Task: estimate the r2SCAN result for SnGe2Si2 (space group C2/m).
Answer: hole mass (harmonic mean over directions) 0.115 m_e

Q: What does HSE06 give for a (110)-oriented surface of BiCaO2I (space group Cmcm, #63) (film 5.2 angstroms in thickness)?
A: The mean distance to the nearest neighbour is 2.365 Å, the distance between the film's outermost nuclei is 3.585 Å and the shortest distance between two atoms is 2.149 Å.

Q: What does rev-vdW-DF2 give for Cr substituting for Mo in TaWMo2Se8 (space group P-6m2) (1 in 6)?
A: The density of states within about 0.4 eV of the Fermi level is 0.238 states/eV per atom.

Task: estimate the PBEsol result for neutral Mo on the W site (site 2 of 4) in ordered W0.8Mo0.2S1.4Se0.6 (space group Cm, #8) (30-atom supercell).
Answer: theoretical widest gap near the Fermi level 1.008 eV and theoretical gap between filled and empty levels 1.008 eV

Q: What does HSE06 give for La4Po3Te (space group Pm-3m)?
A: The formation energy is -1.55 eV per atom.

Task: estimate the HSE06 result for a neutral Ni vacancy (site 4 of 4) in Ni8YLa3 (space group Cm, #8) (36-atom supercell).
Answer: density of states within about 0.4 eV of the Fermi level 0.438 states/eV per atom

Q: What does vdW-DF2 give for Ga substituting for Zn in ZnPdF6 (space group R-3, #148) (1/4 substitution)?
A: The net spin moment of the cell is 1 μB and the largest spin moment on one atom is 0.210 μB.

Task: estimate the optPBE-vdW result for ordered InP0.125As0.375Sb0.5 (space group Pmm2, #25).
Answer: formation energy -0.14 eV per atom

Q: What does HSE06 give for a (11-20)-oriented surface of WV6O12 (space group R-3, #148) (film 8.9 angstroms in thickness) (remark: doubtful: it includes the strain energy of another functional's geometry)?
A: The surface energy is 0.87 J/m².

Q: What does rVV10 give for SnReMo2S8 (space group Cm, #8) (remark: doubtful: it relaxed to a cell whose proportions differ from the given one's by over 8%)?
A: The density of states within about 0.4 eV of the Fermi level is 0.140 states/eV per atom.

Q: What does PBEsol give for a (110) slab of Al5CuPtCo (ca. 8 Å thick)?
A: The lattice constant a is 4.000 Å, the lattice constant b is 13.71 Å, the mean distance to the nearest neighbour is 2.531 Å and the height between the outermost atoms is 6.552 Å.

Q: What does rMS-RPBEl give for the (110) surface of Ti3FeRh2 (space group P4/mmm) (6.2 Å film)?
A: The work function is 4.26 eV.